{"compound": "gaseous PMe2Ph", "system": "name: dimethyl(phenyl)phosphine", "method": "ωB97M-V//ωB97X-D3(BJ)", "energy change of the cation on relaxation from the neutral geometry [eV]": -0.67}
{"compound": "Al3Ti", "space_group": "I4/mmm", "system": "0.2 at.% excess Ti, D022 structure", "method": "PBEsol + dilute-defect thermodynamics", "remark": "the same calculation in r2SCAN missed its lab check on diffusion in compounds", "effective activation energy of Al vacancy diffusion along the c axis at 300 °C (formation + migration) [eV]": 3.22, "Ea = E_f + Em for diffusion along [001] mediated by Al antisite-vacancy pairs at 300 °C, effective value [eV]": 9.04, "Ea = E_f + Em for diffusion along [001] mediated by Ti antisite-vacancy pairs at 300 °C, effective value [eV]": 3.50, "apparent activation energy for diffusion parallel to c by the Al interstitial mechanism at 300 °C, formation and migration energies combined [eV]": 4.18, "apparent activation energy for diffusion parallel to c by the Ti interstitial mechanism at 300 °C, formation and migration energies combined [eV]": 4.51}